Task: estimate the r²SCAN result for Ti6O [P-31m].
Answer: ρa(300 K) 96 μΩ-cm and resistivity parallel to c at 300 K 42 μΩ-cm

Task: estimate the PBEsol+SOC result for intermetallic LaPdHg [P-62m, #189].
Answer: ρa(300 K) 73 μΩ-cm and resistivity parallel to c at 300 K 32 μΩ-cm

Task: estimate the GGA-PBEsol result for Sc2FeRh5B2 (scandium iron rhodium boride) [P4/mbm, #127].
Answer: ρa(300 K) 76 μΩ-cm and resistivity parallel to c at 300 K 19 μΩ-cm

Task: estimate the r²SCAN result for intermetallic ScAg4 [I4/m, #87].
Answer: ρa(300 K) 10 μΩ-cm and resistivity parallel to c at 300 K 9.5 μΩ-cm